Calculated properties

Ca2MgMoO6 [C2/m] by WC (remark: doubtful) → hole conductivity effective mass (directional harmonic mean) 2.175 m_e